Q: What does r2SCAN give for H_i in hexagonal lanthana (charge +1, Cs symmetry, atom: the defect's H, with 1 O and 3 La as neighbours) (remark: the structure may be metastable in r2SCAN)?
A: The on-site force constant (stiffest axis, with all other atoms held) is 42.9 eV/Å², the on-site force constant (middle axis, with all other atoms held) is 4.85 eV/Å², the on-site force constant (softest axis, with all other atoms held) is 0.95 eV/Å² and the harmonic zero-point energy with H less that with D is 89 meV.

Q: What does DD-RSH-CAM give for C on Y's site in YAG (Y3Al5O12) (Ia-3d) (remark: the carriers may be the host's own; a charge may not be stable; this method missed its lab check)?
A: The lowest stable charge is -3 e.

Task: estimate the r2SCAN result for Mo_Ga in gallium(III) nitride (GaN) (charge state +3) (remark: such values missed their lab check, which had only other elements).
Answer: initial-state Ga 2p binding-energy shift from the perfect crystal (mean over 12 atoms 3.3 Å from the defect's centre) 1.39 eV

Q: What does r²SCAN+rVV10 give for the reaction Si-O + NH3 → Si-NH2 + H-O of one molecule with one Si-O bond in Si4O5N2 with an amorphous structure (attack at Si bearing 3 O and 1 N, leaving O 2-fold coordinated by Si with a 91° bond angle, one 1.67 Å bond chosen for low TS and product energies) (remark: this method missed its lab check on reaction energies; a learned potential made the glass; other bonds change too)?
A: The free energy of reaction (each gas at 1 bar, 25 °C) is -0.05 eV, the free energy of reaction (each gas at 1 bar, 400 °C) is 0.60 eV and the free energy of reaction (each gas at 1 bar, 900 °C) is 1.42 eV.